First-principles data

Calculations on orthorhombic H6Mg3Pt in Cmc2_1, orthorhombic with r2SCAN shifted to the HSE06 gap yield a na(589 nm) of 3.52, a refractive index along the b axis at 589 nm of 3.20 and a refractive index nc at 589 nm of 3.18. With r2SCAN shifted to the HSE06 gap, we obtain for orthorhombic CoRb2Rh2S4 in Fmmm, orthorhombic a na(589 nm) of 2.86, a refractive index along the b axis at 589 nm of 2.30 and a refractive index nc at 589 nm of 2.57. Calculations on tetragonal BaGd2O5Pt in P4/mbm, tetragonal with r2SCAN shifted to the HSE06 gap yield a n(E ⊥ c) at 589 nm of 2.28 and a refractive index nc at 589 nm of 2.33. Calculations on KBiP4O12 in P21/c with r2SCAN shifted to the HSE06 gap yield a n(589 nm) at 49° from c of 1.68, a refractive index along the b axis at 589 nm of 1.70 and a n (λ = 589 nm, E at 12° to a) of 1.70. Calculations on orthorhombic CaF6RbSc in Imma, orthorhombic with r2SCAN shifted to the HSE06 gap yield a na(589 nm) of 1.41, a refractive index along the b axis at 589 nm of 1.39 and a refractive index nc at 589 nm of 1.40. With r2SCAN+U shifted to the HSE06 gap, we obtain for orthorhombic FeK2O4 in Pnma, orthorhombic a na(589 nm) of 2.00, a refractive index along the b axis at 589 nm of 1.98 and a refractive index nc at 589 nm of 1.97. With r2SCAN shifted to the HSE06 gap, we obtain for monoclinic CCl2EuN2Sr in Cm, monoclinic a n(589 nm) at 25° from c of 1.74, a refractive index along the b axis at 589 nm of 1.76 and a n (λ = 589 nm, E at 17° to a) of 1.98. With r2SCAN+rVV10 shifted to the HSE06 gap, we obtain for V2O5 in Pnma a na(589 nm) of 2.16, a refractive index along the b axis at 589 nm of 2.13 and a refractive index nc at 589 nm of 2.13. Experiment gives V2O5 (Pmmn) a refractive index of 2.42. With r2SCAN shifted to the HSE06 gap, we obtain for monoclinic FO6P2Sb in C2/c, monoclinic a refractive index along the b axis at 589 nm of 1.65, a refractive index at 589 nm normal to the ab plane of 1.69 and a na(589 nm) of 1.71. With r2SCAN+rVV10 shifted to the HSE06 gap, we obtain for TlAgInCl6 in C2 a n (λ = 589 nm, E at 29° to a) of 1.44, a n(589 nm) at 25° from c of 1.74 and a refractive index along the b axis at 589 nm of 1.85. With r2SCAN+rVV10 shifted to the HSE06 gap, we obtain for monoclinic Br3F2HRb6 in C2/m, monoclinic a na(589 nm) of 1.60, a refractive index along the b axis at 589 nm of 1.60 and a refractive index at 589 nm normal to the ab plane of 1.62. With r2SCAN+rVV10 shifted to the HSE06 gap, we obtain for trigonal AsBr6CdCs in P312, trigonal a n(E ⊥ c) at 589 nm of 2.11 and a refractive index nc at 589 nm of 2.08. Calculations on triclinic Cl2Cu3O2 in P-1, triclinic with r2SCAN+rVV10 shifted to the HSE06 gap yield a n(589 nm) at 50° from c of 2.19, a refractive index at 589 nm for light polarized at 21° to b of 2.53 and a n (λ = 589 nm, E at 10° to a) of 2.64. Calculations on LaAgPF in P4/nmm with r2SCAN shifted to the HSE06 gap yield a n(E ⊥ c) at 589 nm of 4.03 and a refractive index nc at 589 nm of 3.81. With r2SCAN+U shifted to the HSE06 gap, we obtain for triclinic F6InNi in P-1, triclinic a n (λ = 589 nm, E at 62° to a) of 1.57, a n (λ = 589 nm, E at 36° to a) of 1.73 and a n(589 nm) at 25° from c of 1.76. Calculations on monoclinic O8V3Zn in P2_1/m, monoclinic with r2SCAN+U shifted to the HSE06 gap yield a n (λ = 589 nm, E at 15° to a) of 2.23, a refractive index along the b axis at 589 nm of 2.29 and a n(589 nm) at 19° from c of 2.86. With r2SCAN+rVV10 shifted to the HSE06 gap, we obtain for monoclinic BrClHg in P2_1/m, monoclinic a n (λ = 589 nm, E at 31° to a) of 1.93, a refractive index along the b axis at 589 nm of 1.94 and a n(589 nm) at 40° from c of 2.30. With r2SCAN+rVV10 shifted to the HSE06 gap, we obtain for monoclinic BaS2Sn in P2_1/c, monoclinic a refractive index along the b axis at 589 nm of 2.82, a n (λ = 589 nm, E at 44° to a) of 2.83 and a n(589 nm) at 36° from c of 2.89. With r2SCAN shifted to the HSE06 gap, we obtain for monoclinic Cr5CsSe8 in C2/m, monoclinic a n(589 nm) at 12° from c of 2.94, a refractive index along the b axis at 589 nm of 3.29 and a n (λ = 589 nm, E at 26° to a) of 3.53. With r2SCAN+U shifted to the HSE06 gap, we obtain for monoclinic CrCuO12V4 in C2, monoclinic a refractive index along the b axis at 589 nm of 2.13, a n(589 nm) at 26° from c of 2.24 and a n (λ = 589 nm, E at 46° to a) of 2.89. With r2SCAN+rVV10 shifted to the HSE06 gap, we obtain for orthorhombic BaS4SiZn in Fdd2, orthorhombic a na(589 nm) of 2.23, a refractive index along the b axis at 589 nm of 2.16 and a refractive index nc at 589 nm of 2.25. With r2SCAN shifted to the HSE06 gap, we obtain for Ba3Ti4Nb4O21 in C2/c a refractive index along the b axis at 589 nm of 2.30, a n(589 nm) at 28° from c of 2.31 and a n (λ = 589 nm, E at 28° to a) of 2.32. With r2SCAN+U shifted to the HSE06 gap, we obtain for rhombohedral C4Ni3O12Sr in R32, rhombohedral a n(E ⊥ c) at 589 nm of 1.84 and a refractive index nc at 589 nm of 1.64. With r2SCAN+rVV10 shifted to the HSE06 gap, we obtain for monoclinic Cl4HgPb2 in C2/m, monoclinic a refractive index along the b axis at 589 nm of 2.14, a n(589 nm) at 11° from c of 2.16 and a n (λ = 589 nm, E at 35° to a) of 2.59. With r2SCAN+rVV10 shifted to the HSE06 gap, we obtain for triclinic C16H32In2N4 in P-1, triclinic a n (λ = 589 nm, E at 31° to a) of 1.63, a refractive index at 589 nm for light polarized at 28° to b of 1.75 and a n(589 nm) at 25° from c of 1.78. Calculations on anatase-type O2Sn with r2SCAN shifted to the HSE06 gap yield a n(E ⊥ c) at 589 nm of 1.88 and a refractive index nc at 589 nm of 1.92. In experiments on O2Sn (cassiterite, P42/mnm), the refractive index is 2 (at 589 nm, in the basal plane, average of the mineral's range) and the refractive index is 2.0972 (single crystal, at 585 nm, along c). Calculations on Li6WN4 in P42/nmc with r2SCAN shifted to the HSE06 gap yield a n(E ⊥ c) at 589 nm of 2.31 and a refractive index nc at 589 nm of 2.16. Calculations on monoclinic CaNNbO2 in P2_1/c, monoclinic with r2SCAN shifted to the HSE06 gap yield a refractive index at 589 nm normal to the ab plane of 2.55, a na(589 nm) of 3.33 and a refractive index along the b axis at 589 nm of 3.40. Calculations on rhombohedral Ba3FeS6U in R-3c, rhombohedral with r2SCAN+rVV10 shifted to the HSE06 gap yield a n(E ⊥ c) at 589 nm of 2.38 and a refractive index nc at 589 nm of 2.69. With r2SCAN+rVV10 shifted to the HSE06 gap, we obtain for monoclinic C10H12N2O5 in P2_1, monoclinic a n (λ = 589 nm, E at 51° to a) of 1.67, a refractive index along the b axis at 589 nm of 1.74 and a n(589 nm) at 37° from c of 1.82. With r2SCAN shifted to the HSE06 gap + spin-orbit coupling, we obtain for monoclinic Ag3BiSe6Y2 in C2/m, monoclinic a n (λ = 589 nm, E at 32° to a) of 4.11, a refractive index along the b axis at 589 nm of 4.42 and a n(589 nm) at 43° from c of 4.39. With r2SCAN shifted to the HSE06 gap, we obtain for tetragonal F5Fr2Hg in P4/mmm, tetragonal a n(E ⊥ c) at 589 nm of 1.82 and a refractive index nc at 589 nm of 1.53.